Computed values

- Ba₂Pd₅Au₅ (Pmmm): r2SCAN meta-GGA states at Fermi level with spin-orbit coupling 0.25 per eV per atom
- Y₆SnSe₃S₂ (C2/m): r2SCAN meta-GGA field gradient Vzz (Sn) -1.80 ×10²¹ V/m², field gradient's asymmetry (Sn) 0.50, field gradient Vzz (S) -0.84 ×10²¹ V/m², field gradient's asymmetry (S) 0.11, quadrupole coupling size (S) 1.41 MHz, highest NQR line (S) 0.708 MHz
- FrMgSb (P4/nmm): r²SCAN+rVV10 electron mass (in the ab plane) 0.25 m_e, electron mass (along c) 1.1 m_e
- Pu₃Br₇F (Cm): r²SCAN+rVV10 electrons per atom (filled shells, F 2p) 5.5, band centre from the Fermi level (filled shells, F 2p) -7.86 eV